Calculated properties

a single H atom trapped in an O vacancy in amorphous InGaZnO₄, cooled at 3 K/ps (averaged over sites) was studied in HISS (remark: a learned potential made the glass; not checked against measurements; leaves out levels buried in the valence band, so may be too shallow; some of its traps are shallow in r2SCAN, and may ionise in a larger cell), where its occupied Kohn-Sham defect level with respect to the conduction band edge, charge -1 equals -1.62 eV.